DFT results

| Formula | Symmetry | System | Theory | Remark | Result | lab value |
|---|---|---|---|---|---|---|
| Sn2Ge2Te3Se | Cm | - | DFT-PBE | - | enthalpy of formation -0.2 eV atom⁻¹ | - |
| stishovite (SiO₂) | No. 136 | (001) slab, 6.7 Å film | DFT-PBE | - | mean nearest-neighbour distance 1.715 Å; film thickness t from the outermost nuclear positions 5.641 Å; minimum distance between any two atoms 1.665 Å | - |
| trigonal PbSb₄Te₇ | No. 164 | neutral vacancy on the Sb sublattice (site 2 of 2), 36-atom cell | rVV10 | - | mean radial displacement of the defect's first coordination shell (positive outward) -0.011 Å; largest displacement of a host atom 0.220 Å | - |
| trigonal Pd₂Si | No. 157 | neutral vacancy on the Si sublattice (site 1 of 2), 27-atom cell, Si-rich | DFT (r2SCAN) | doubtful: it includes the strain energy of another functional's geometry | defect formation energy 2.2 eV | - |
| theta-Al₂O₃ | - | (100) slab, 11.6 Å film | WC | doubtful: it includes the strain energy of another functional's geometry | specific surface energy 1.0 J/m² | Al2O3 (phase not stated): mean surface energy = 0.9 J/m² |
| A15 Mo₃Si | No. 223 | - | DFT-PBEsol | doubtful: it includes the strain energy of another functional's geometry | enthalpy of formation -0.4 eV atom⁻¹ | formation enthalpy = -0.3016 eV/atom (cubic) |
| tetragonal Ti₃C₂F | No. 115 | substitutional As impurity at the C site, 1 in 8 | DFT-PBEsol | - | substitutional energy 0.4 eV | - |
| hexagonal Ta₂Nb₃N₅ | No. 187 | neutral vacancy on the N sublattice (site 3 of 3), 40-atom cell, from the pure elements | r2SCAN+D3(BJ)-ATM | - | defect formation energy 5.0 eV | - |
| trigonal SnSTe | No. 156 | two-dimensional (2D) nanosheet, 1 layer | r2SCAN+rVV10 | doubtful: it includes the strain energy of another functional's geometry | enthalpy of formation -0.2 eV atom⁻¹ | - |
| tetragonal VTaC₂ | No. 123 | (110) slab, 6.5 Å film | DFT-PBEsol | - | D(E) averaged from about 0.2 eV below to about 0.2 eV above EF 0.673 states/eV per atom | - |
| TaNbAs2 | Cm | - | DFT (r2SCAN) | - | mean interatomic distance between arsenic and its 6 nearest neighbouring atoms 2.623 Å | - |
| cristobalite-like GeSe₂ | No. 122 | (110) slab, 10.2 Å film | optB86b-vdW | doubtful: it includes the strain energy of another functional's geometry | specific surface energy 0.6 J/m² | - |
| monoclinic HfZrSn₂S₄Se₄ | No. 12 | - | MS2 | - | calculated highest occupied to lowest unoccupied eigenvalue gap 0.000 eV | - |
| tetragonal MoSi₂ | - | (001) slab, 11.7 Å film | SevenNet-l3i5 (machine-learned potential) | - | specific surface energy 1.7 J/m² | - |
| rhombohedral Mo₃Se₄ | No. 166 | two-dimensional (2D) nanosheet, 1 layer | optB88-vdW | - | vacuum work function 5.0 eV | - |
| Ga2AlPAs2 | P3m1 | - | DFT (LDA) | - | reciprocal of the direction-averaged inverse hole effective mass 0.148 mₑ | - |